Calculated properties

Within r2SCAN, Ga2Ti6O [#225] is found to have a formation energy from the elements of -0.95 eV per atom.
Within HSE06, ordered CdTe0.5Se0.5 [#122] is found to have a formation energy from the elements of -0.67 eV per atom.
TiCoGe [P4/nmm] was studied in r2SCAN, where its max. atomic moment equals 0.79 μB, its magnetisation μ0M equals 0.21 T, its absolute value of the spin polarization at EF equals 40 % and its magnetic energy difference ΔE = E_other − EFM (lowest-energy other order) equals 8.7 meV per magnetic atom.
Within PBEsol, Zn2CuNi2Si [#123] is found to have a formation energy from the elements of -0.34 eV per atom.
Within HSE06, Ti12O25 [#8] is found to have a magnetic moment per atom of 0.00 μB per atom.
Within r2SCAN, Be2Zn25S26 [#44] is found to have a ρ of 4.00 g/cm^3, a decomposition energy ΔEd (compound minus competing phases) of 49 meV/atom and an E_coh of 3.22 eV per atom.
Cu2CaBa2Si2 [#164] was studied in r2SCAN+rVV10, where its formation energy from the elements equals -0.36 eV per atom.
Zr11Hg4N10 [#164] was studied in PBEsol, where its mean atomic volume equals 13.7 A^3/atom.
PdMg2O4 [#74] was studied in HSE06, where its calculated energy gap equals 2.47 eV.
Within r2SCAN, ScMoGe [Pnma] is found to have a mean atomic volume of 17.5 A^3/atom.
the SbAs3O9 (011) surface [#14] was studied in r2SCAN, where its surface energy per unit area equals 0.28 J m⁻².
WAs2O7 [#14] was studied in r2SCAN+U, where its ρ equals 4.48 g/cm^3 and its decomposition energy ΔEd (compound minus competing phases) equals 72 meV/atom.